First-principles data

PuBO3 (R-3c); r²SCAN; volume 13.2 Å³/atom
Ba2Fe2SiO7 (P21); r²SCAN+U; volume 15.8 Å³/atom
Sr8Bi8O19 (P21/m); r²SCANh; volume 19.4 Å³/atom
Cu2O(SeO3) (P213); r²SCAN+U; volume 12.8 Å³/atom
LuBi2Cu3O3Se3 (Pmmn); r²SCAN; volume 16.8 Å³/atom
YCoO3 (Pnma); r²SCAN+U; volume 10.2 Å³/atom
MgAl2Si34C36 (Cm); r²SCANh; volume 10.4 Å³/atom
Mo5O12 (R-3c); r²SCAN+U; volume 18.9 Å³/atom
Zn10Sn3O13 (P-3m1); r²SCAN; volume 14.8 Å³/atom
Ta2Co3Si (R-3m); r²SCAN; volume 12.5 Å³/atom
Sr5Ta6O20 (P21); r²SCAN+rVV10; volume 13.7 Å³/atom
LiRh2O4 (Pmn21); r²SCAN; volume 10.3 Å³/atom
CdBe4Te5 (Pmn21); r²SCAN; volume 24.8 Å³/atom
Na2LiTi3C3 (Cmcm), spin polarisation off; r²SCAN; volume 17.1 Å³/atom
Nb2S3 (Pc); r²SCAN; volume 18.3 Å³/atom
Ti3Mo2 (R-3m); r²SCAN; volume 16.1 Å³/atom